## LiSr4Bi3O12 [Im-3m]
HSE06 results
density: 6.758 g/cc
mean NN distance: 2.219 Å
a-axis lattice constant: 8.330 Å
mean interatomic distance between strontium and its 12 nearest neighbouring atoms: 2.946 Å

## Ga2BN2P [Imm2]
HSE06 results
calculated lowest direct band-gap energy E_dir: 2.340 eV